## chalcopyrite Ga₂SbAs(211) slab
r2SCAN+rVV10 results
surface energy per unit area: 0.8 J m⁻²

## Co₆Ru₂Al₁₇Ge₃ (Amm2, no. 38)
r2SCAN meta-GGA results
ΔH_f: -0.4 eV/atom

## RbGaSe₃ (C2/m, no. 12)
r2SCAN+rVV10 results
net magnetization: 0.0 Bohr magnetons per atom

## CsKAgSeBr (Cmc2₁, no. 36)
r2SCAN+rVV10 results
crystallographic density D_x: 4.34 g/cc
energy relative to competing phases: 48 meV atom⁻¹
atomisation energy per atom: 3.06 eV/atom

## Mg9ScZr8N18 (C2/m)
r2SCAN meta-GGA results
net magnetization: 0.0 Bohr magnetons per atom

## Ba₃Th₃Ni₂Zn₄Si₆ (C2/m, no. 12)
r2SCAN meta-GGA results
crystallographic density D_x: 6.60 g/cc
energy relative to competing phases: 52 meV atom⁻¹
atomisation energy per atom: 4.32 eV/atom
electronic density of states at the Fermi level N(E_F): 0.56 per eV per atom

## LiAgMg₂Pd(PO₄)₂(SO₄) (C2/c, no. 15)
r2SCAN+rVV10 results
net magnetization: 0.0 Bohr magnetons per atom

## gallium oxide (Pnma, no. 62)
HSE06 hybrid DFT results
theoretical E_g: 4.3 eV
lab value: Ga2O3 (β, monoclinic): band gap 4.6 eV (direct, approximate)

## Pt₄Si₇ (R-3m, no. 166)
r2SCAN meta-GGA results
energy relative to competing phases: 22 meV atom⁻¹
atomisation energy per atom: 5.52 eV/atom
electronic density of states at the Fermi level N(E_F): 0.16 per eV per atom

## Mn₅Ge₃(0001) slab (P6₃/mcm, no. 193)
r2SCAN meta-GGA results
surface energy per unit area: 1.1 J m⁻²

## AgZnF₄ (Pc, no. 7)
r2SCAN meta-GGA results
proportion of the equilibrium particle surface occupied by the dominant facet type: 52 %

## GaNb₇O₁₂ (P1, no. 1)
r2SCAN meta-GGA results
shear modulus G: 93 GPa
elastic modulus (E): 245 GPa

## TiMoTe₄ (C2/m, no. 12)
r2SCAN+D4 results
volume: 27 A^3/atom

## Hg₂SiTe₄ (I-4, no. 82)
r2SCAN+rVV10 results
crystallographic density D_x: 6.96 g/cc
energy relative to competing phases: -21 meV atom⁻¹
atomisation energy per atom: 2.48 eV/atom

## KBaAgSnTe₄ (I222, no. 23)
r2SCAN meta-GGA results
volume: 34 A^3/atom

## BaPt₂In₂ (I4/mmm, no. 139)
r2SCAN meta-GGA results
crystallographic density D_x: 10.36 g/cc
energy relative to competing phases: 1 meV atom⁻¹
atomisation energy per atom: 4.43 eV/atom
electronic density of states at the Fermi level N(E_F): 0.56 per eV per atom

## Cu7HgW8O32 (C2)
r2SCAN+U results
volume: 11 A^3/atom

## TiWO₄ (P2₁/c, no. 14)
r2SCAN meta-GGA results
crystallographic density D_x: 7.66 g/cc
energy relative to competing phases: 28 meV atom⁻¹
atomisation energy per atom: 6.69 eV/atom

## Sn₇Nb₄O₂₄ (P2/m, no. 10)
r2SCAN meta-GGA results
volume: 12 A^3/atom

## chalcopyrite cadmium germanium arsenide (I-42d, no. 122)
r2SCAN+rVV10 results
volume: 25 A^3/atom

## CoAlO₃ (R32, no. 155)
r2SCAN meta-GGA results
theoretical E_g: 1.8 eV

## TlLa6Hf10Se6S20 (C2/m)
r2SCAN meta-GGA results
crystallographic density D_x: 6.07 g/cc
energy relative to competing phases: 1 meV atom⁻¹
atomisation energy per atom: 5.77 eV/atom
electronic density of states at the Fermi level N(E_F): 0.29 per eV per atom

## LaUO4 (I41/amd)
r2SCAN meta-GGA results
theoretical E_g: 0.2 eV

## CoNi5Al2 (I4/mmm)
r2SCAN meta-GGA results
volume: 11 A^3/atom